Calculated properties

Q: What does LAK on r2SCAN geometries give for an O atom (bonded to 2 In and 1 Ga; 3.95 Å from the defect) at interstitial H (charge -1; as a hydroxyl; nearest metals Ga at 2.3 Å, In at 2.4 Å, Ga at 2.6 Å, In at 2.6 Å and In at 3.4 Å) in amorphous In-Ga oxide (In:Ga = 3:1) (remark: such values missed their lab check; a learned potential made the glass; it may ionize in a larger cell; metals trap two of the electrons, and in HSE06 such forms are almost never as stable as charge +1)?
A: The ¹⁷O quadrupole coupling constant (C_Q) is 4.29 MHz.

Q: What does rev-vdW-DF2//r2SCAN+rVV10 give for the ligand transfer F* + HI → I* + HF, which hands I to a top In atom (originally bonded to 3 O and 3 F) on F-covered bixbyite In2O3(111) with 3.4 F atoms per nm² (1.78 nm² cell) (remark: not checked against measurements; the reagent may bind far more strongly at the surface's O)?
A: The E_ads before reaction (negative = bound) is -0.25 eV.

Q: What does RPBE ΔSCF on r2SCAN+rVV10 geometries give for a surface Ta atom (bonded to 5 N, and to C of the adsorbate; 0.5 Å below the adsorbate-free surface's top heavy atom) beside reacted CH3F (split into CH3 (on Ta) and F (on Ta)) on clean (100) facet of the cubic polymorph of TaN (distorted structure) (coverage 0.65 per nm²) (remark: its lab check passed, but had no case like this; the thin slab distorts; the surface is metastable, as it has a lower form; the slab is probably too thin, so it may be 0.4 eV off; other products may be lower)?
A: The Ta 4f7/2 core-level shift with respect to the substrate line is -0.31 eV.

Task: estimate the r2SCAN+rVV10 result for a surface Ga atom (bonded to 3 As, and to N of the adsorbate; 0.3 Å below the adsorbate-free surface's top heavy atom; one of 2 alike) beside intact adsorbed Hf(NMe2)4 on pristine GaAs (110) facet (coverage 0.74 per nm²).
Answer: shortest Ga–As bond 2.42 Å, d_max(Ga–As) 2.49 Å and interatomic distance of the Ga-N bond (substrate to adsorbate) 2.07 Å

Task: estimate the optB88-vdW//rev-vdW-DF2 result for the Rh(100) surface reaction H* + AlF* → HF* + Al* (remark: the same calculation in rev-vdW-DF2 missed its lab check; no saddle was found on the path; the top lies below the separated reactants or products).
Answer: energy barrier of the proposed pathway from the isolated adsorbed reactants 2.07 eV

Task: estimate the DD-PBE0 result for substitutional F at the O site in amorphous InGaZnO4 (at an O site originally bonded to Ga at 1.83 Å, Ga at 1.85 Å, Zn at 1.96 Å) (remark: a learned potential made the glass; not checked against measurements; one site in one model; includes a lasting rearrangement of the glass).
Answer: Fermi level, counted upwards from the conduction band minimum, at which the ion takes two electrons and parts into a neutral O vacancy and a distant ion (charge +1) -0.09 eV

Task: estimate the PBE0-D3(BJ)//ωB97X-D3(BJ) result for Al(C2H5)2Cl + HCl → Al(C2H5)Cl2 + C2H6 (gas-phase protonolysis) (remark: the same calculation in ωB97M-V missed its lab check on activation energies).
Answer: ΔH‡(298 K) relative to separated reactants on the singlet surface -12.8 kJ mol⁻¹

Task: estimate the r2SCAN on PBEsol geometries result for randomly placed Al vacancies in YAl (Cmcm) (6.2 per 100 lattice sites, or 12% of the Al sites) (remark: even the perfect host changes shape in PBEsol, so it may not keep this structure; many defects may have changed form on relaxing; a cell changed shape, which a film might not allow; not fully relaxed).
Answer: approximate Y share of the projected DOS at the Fermi level 91 % and approximate Al share of the projected DOS at the Fermi level 9 %

Q: What does rev-vdW-DF2 give for Sc(N(CH3)2)3 adsorbed on Al/Sc-terminated Al3Sc(111) precovered with 3.4 CH3CH(CH2)CH3 per nm² (2.03 nm² cell)?
A: The intra-adsorbate Sc–N bond length is 2.02 Å and the intra-adsorbate C–N bond length is 1.45 Å.

Task: estimate the binary-encounter-Bethe (BEB) theory on G0W0 levels//ωB97X-D3(BJ) result for gaseous Rh(acac) (name: (acetylacetonato)rhodium) (remark: not checked against measurements; a ground state's spin is unsure; spin-contaminated).
Answer: rate coefficient for ionization by electron impact (Maxwell–Boltzmann distribution, k_BT_e = 2 eV) 1.6e-15 m³/s, rate coefficient for ionization by electron impact (Maxwell–Boltzmann distribution, k_BT_e = 3 eV) 9.1e-15 m³/s, rate coefficient for ionization by electron impact (Maxwell–Boltzmann distribution, k_BT_e = 5 eV) 4.4e-14 m³/s and rate coefficient for ionization by electron impact (Maxwell–Boltzmann distribution, k_BT_e = 10 eV) 1.9e-13 m³/s

Q: What does r2SCAN meta-GGA give for Au at the coincidence interface of Cu(111) with cubic (3C) SiC(111) terminated by Si (substituting on the most open Cu site, one solute atom per 0.72 nm², matched at 13:9 surface cells, rotated by 13.9°, SiC strained by -1.4% and -1.4%) (remark: not checked against measurements; an idealized interface, with no sites tried inside the SiC)?
A: The energy of the segregated solute minus that of the solute on a substitutional site in bulk Cu is -0.10 eV.

Task: estimate the HSE06 hybrid DFT result for a defect pair of tin substituting for zinc and fluorine substituting for oxygen in ZnO (in its lowest form at each charge) (remark: the pair may not be bound; not checked against measurements).
Answer: relaxation volume for q = +3, E_F at the VBM 24.1 Å3, Ω_rel for q = +3 with E_F at the conduction-band minimum 31.9 Å3, biaxial strain coefficient of the formation energy ((001) plane, tensile strain positive) in charge state +3, Fermi energy at the valence-band maximum -318 meV/% and formation energy change per unit tensile strain under [100] uniaxial stress, q = +3, E_F at the valence band maximum -90 meV/%

Q: What does DFT (PBEsol) give for interstitial cobalt (Co_i) diffusion in cubic Sc2O3 (path: the lowest for long-range travel, charge +1) (remark: the supercell may bias an open shell's anisotropy; not checked against measurements)?
A: The lowest eigenvalue of the saddle-point elastic dipole tensor relative to the orientation-averaged ground state (positive for lattice expansion) is -2.8 eV, the intermediate principal component of the activation elastic dipole, saddle point minus orientation-averaged ground state (positive if it expands the crystal) is 7.2 eV and the largest principal value of the saddle-point elastic dipole tensor relative to the orientationally averaged ground-state dipole tensor (positive for lattice expansion) is 8.4 eV.

Task: estimate the rev-vdW-DF2 result for an ordered monolayer of the carboxylic acid C9H18O2 (R-COOH → RCOO* + H*, R = octyl, H* on a surface anion) on bare rutile TiO2(110) (remark: this kind of calculation missed its lab check; sensitive to the slab's thickness; at one density or more, not every molecule is bonded to the surface; at one density or more, protons moved, so the layer isn't quite the equation's product).
Answer: packing density with the lowest energy per molecule among 2.61, 3.49 and 5.23 2.61 molecules/nm²

Q: What does harmonic transition-state theory on optB88-vdW//rev-vdW-DF2 give for the reaction SiH2Cl2* → SiH2Cl* + Cl* on Si-terminated TaSi2(10-12) precovered with 15.7 F per nm² (1.53 nm² cell) (remark: the same calculation in rev-vdW-DF2 missed its lab check on clean surfaces' barriers; the surface itself rearranges; the layer rearranges into a lower form than its reference; it may split as it lands; the layer has a lower arrangement that the search missed; counts from the reactant's rearranged layer; the top may be too high, as its layer is in a higher form than the reactant's; the search may have missed a lower arrangement of the layer; may include a further rebuilding of the surface)?
A: The log₁₀ of the forward rate constant k_f (s⁻¹) at 200 °C is -21.0, the log₁₀ of the forward rate constant k_f (s⁻¹) at 300 °C is -15.3 and the log₁₀ of the forward rate constant k_f (s⁻¹) at 400 °C is -11.3.

Task: estimate the r2SCAN+rVV10 result for the reaction AsH3(g) → AsH2* + H* (dissociative adsorption; AsH2 goes to the Ga atom and H to the As atom) at two bonded surface atoms (bare Ga and bare As) on clean In0.5Ga0.5As(110) (1.46 nm² cell) (remark: one random arrangement of the alloy).
Answer: zero-point vibrational contribution to the activation energy out of the adsorbed precursor state -0.10 eV, zero-point energy correction to the transition-state energy relative to the separated reactants -0.05 eV, zero-point energy correction to the adsorption energy before reaction 0.05 eV and zero-point energy correction to the reaction energy from the separated reactants to the product 0.01 eV

Task: estimate the PBEsol ΔSCF on r2SCAN geometries result for an O atom (bonded to 1 Si at 1.57 Å and 1 La at 2.24 Å with an angle of 120°; bonded to the added La; 3.5 Å into the amorphous SiO2 from the electrode's outer plane) at La on Si's site (3.9 Å into the amorphous SiO2 from the electrode's outer plane) in a stack of amorphous SiO2 film with Mo(110) top and bottom electrodes and 1.8 × 10¹⁴ cm⁻² of extra oxygen (remark: atoms' shifts narrowly missed their lab check; one small model of the interface; the stack has a lower, rebuilt form; includes a wider rearrangement of the stack; atoms move off their sites).
Answer: E_B(O 1s, with defect) − E_B(O 1s, same atom without defect) -2.33 eV, initial-state part of the defect-induced O 1s BE shift (same atom, with vs. without the defect) -1.77 eV and final-state component of the O 1s CLS vs. the same atom in the defect-free cell -0.56 eV

Task: estimate the r2SCAN ΔSCF on r2SCAN+rVV10 geometries result for a C atom (in C2H5Zn; bonded to 2 H, C and Zn) of the adsorbed product of the step Ge-H* + ZnEt2 → Ge-ZnEt* + C2H6 on Ge(100)-(2×1) with two H atoms per dimer, one at each end (coverage 0.78 per nm²) (remark: not checked against measurements; the product may have lower forms).
Answer: C 1s XPS binding-energy shift relative to C bonded to 2 H, C and Zn in gas-phase DEZn -1.07 eV, initial-state C 1s CLS relative to C bonded to 2 H, C and Zn in gas-phase DEZn 0.56 eV and final-state (screening) part of the C 1s shift (relative to C bonded to 2 H, C and Zn in gaseous ZnEt2) -1.63 eV

Q: What does LAK on r2SCAN geometries give for an O atom (bonded to 3 Ga; 3.48 Å from the defect) at an O vacancy (charge 0; the missing O was bonded to 3 Ga; nearest metals Ga at 1.4 Å, Ga at 1.5 Å, Ga at 2.8 Å, Ga at 3.2 Å and Ga at 3.3 Å) in amorphous Ga2O3 (remark: such values missed their lab check; a learned potential made the glass)?
A: The ¹⁷O quadrupole coupling constant (C_Q) is 4.22 MHz.

Task: estimate the r2SCAN with HSE06 band edges result for yttrium substituting for aluminum in ordered Ga0.875Al0.125As (F-43m, no. 216) (an ordered alloy, with the pure elements as reservoirs) (remark: not checked against measurements).
Answer: energy of defect formation with the Fermi level at the gap centre -0.01 eV and defect charge state q (E_F at midgap) 0.00 e

Q: What does rev-vdW-DF2 give for CH3CHI adsorbed on PF3-precovered Ru(0001) with 2.9 PF3 per nm² (1.02 nm² cell) (remark: this method missed its lab check on clean surfaces; an adsorbed state may be short-lived)?
A: The reaction energy to form it from the gases CH4, HI and H2 is 1.81 eV and the weakening of adsorption relative to the clean surface (positive if weaker) is -0.07 eV.

Task: estimate the r2SCAN+rVV10 result for the band of the bend of SiH bonded to three Si (2 modes per cell) at the reacting site after the step Ge2H6(g) → Ge2H5* + H* (at the two atoms of one dimer (bare Si and bare Si)) on otherwise H-passivated Si(001)-(2×1) surface (2.4 nm² cell) (remark: not checked against measurements; the product may have lower forms).
Answer: infrared band strength per cell for out-of-plane polarisation 1.8 km/mol

Task: estimate the HSE06 hybrid DFT result for a defect pair of a silicon monovacancy and vanadium substituting for silicon in 4H-SiC (4H polytype, charge -2, spin 1/2, on the hexagonal site of Si and the quasi-cubic site of Si, about C1 symmetry, nucleus: C with 4 Si at 1.87 to 1.91 Å, 2.93 Å from the atom with the most spin) (remark: the ground state is unsure).
Answer: isotropic ¹³C hyperfine coupling constant 13.4 MHz, ¹³C anisotropic hyperfine parameter b (A∥ = a + 2b) 3.18 MHz, spin density integrated over the atom's Voronoi cell 0.029 electrons, s-projected spin magnetization within the atom's PAW sphere 0.002 electrons and l = 1 component of the spin population in the atom's PAW sphere 0.016 electrons

Task: estimate the HSE06 hybrid DFT result for As on O's site in Zn2SnO4 (P4122) (on the 8d site with 3 Zn + 1 Sn neighbours at a mean 2.04 Å) (remark: a lower state may be missing; not checked against measurements).
Answer: emission bandwidth at 300 K for hole capture by a center of charge -1 0.54 eV

Q: What does RPBE give for P substituting for Si at the coincidence interface of Si-terminated NiSi2(111) with O-terminated α-quartz SiO2(0001) (one solute atom per 0.88 nm², matched at 7:4 surface cells, rotated by 19.1°, SiO2 strained by 2.4% and 2.4%) (remark: not checked against measurements; an idealized interface, with no sites tried inside the SiO2; the partner has distorted)?
A: The energy of the solute at its most stable segregation site minus that on a substitutional site in bulk NiSi2 is -0.85 eV.

Q: What does r2SCAN meta-GGA give for an In atom (bonded to 6 O; 3.42 Å from the defect) (the lower in shift of 2 such) at interstitial H (charge -1; as H on metal; nearest metals Ga at 1.6 Å, Ga at 2.9 Å, In at 3.4 Å, In at 3.4 Å and Ga at 3.5 Å) in amorphous In-Ga mixed oxide with a molar In-to-Ga ratio of 1:5 (remark: not checked against measurements; a learned potential made the glass; usually not the lowest form at this charge; without the cell's charged background, about 0.2 eV higher per unit of positive charge; with the core hole its sign may differ)?
A: The initial-state In 1s binding energy relative to the average for indium in the defect-free film is -0.16 eV and the initial-state In 1s core-level binding energy shift relative to the same atom in the defect-free structure is 0.05 eV.

Task: estimate the HSE06 on r2SCAN geometries result for a Zn atom (bonded to 4 O; 1.69 Å from the defect) at an O vacancy (charge +2; the missing O was bonded to 2 Ga and 1 Zn; nearest metals Zn at 1.7 Å, Ga at 2.2 Å, Ga at 2.6 Å, Ga at 3.1 Å and Zn at 3.1 Å) in amorphous Ga-Zn oxide (Ga:Zn = 2:1) (remark: such values missed their lab check; a learned potential made the glass; includes a lasting rearrangement of the glass).
Answer: ⁶⁷Zn NMR quadrupolar coupling parameter C_Q -14.7 MHz

Task: estimate the DFT (PBEsol) result for the band of the Hf-Cl stretch of Cl bonded to Hf (mixed with the Zn-S stretch of SH bonded to Hf and Zn; one mode per cell) at the reacting site after the step S-H* + HfCl4 → S-HfCl3* + HCl on zinc-blende ZnS(110) slab bearing two intact H2S, one SH and one H for every three surface Zn atoms (1.2 nm² cell) (remark: the product may have lower forms).
Answer: average bond length for the stretching mode 2.372 Å

Task: estimate the ωB97X-D3(BJ) result for the gas-phase ligand exchange Sb(N(CH3)2)3 + Zn(C2H5)2 → Sb(N(CH3)2)2(C2H5) + Zn(N(CH3)2)(C2H5).
Answer: S(products) − S(reactants) at 298 K and 1 bar 16.7 J/(mol K) and zero-point energy difference (products minus reactants) 0.8 kJ mol⁻¹

Q: What does r2SCAN meta-GGA give for interstitial silicon in Pd2Si (P-62m, no. 189) (remark: not checked against measurements; a lower path may exist; the crystal distorts easily, so it may depend on the cell)?
A: The pressure derivative of the migration enthalpy, ∂H_m/∂p, for jumps within the basal plane is 9.9 Å3 and the modulus of the saddle-point imaginary phonon frequency for migration perpendicular to the c axis is 2.2 THz.

Q: What does DD-PBE0 on HSE06 geometries give for a defect pair of zirconium substituting for aluminum and carbon substituting for aluminum in alpha-Al2O3 (R-3c, no. 167) (charge -1, spin 1/2, about C1 symmetry, nucleus: Al with 6 O at 1.81 to 1.97 Å, 2.68 Å from the atom with the most spin) (remark: this charge is never the stable one; the isotropic part lacks core polarization)?
A: The ²⁷Al isotropic hyperfine coupling constant is 57.0 MHz and the ²⁷Al dipolar hyperfine coupling b (A_∥ = a_iso + 2b) is 2.89 MHz.

Q: What does HSE06 hybrid DFT give for a regular Si-O bond near the interface of orthorhombic Hf0.5Zr0.5O2(100) on amorphous SiO2 (0.6 Å into the amorphous SiO2 from interface 1, total charge 0, reaction: Si-O + HCl → Si-Cl + H-O) (remark: one path at one site in one model; not checked against measurements)?
A: The IS energy referenced to the separated reactants, neutral site and gas-phase HCl is -0.03 eV, the E_TS relative to neutral site + HCl(g) is 3.02 eV and the final-state energy on the reaction path, measured from the unreacted neutral site and isolated HCl is 0.96 eV.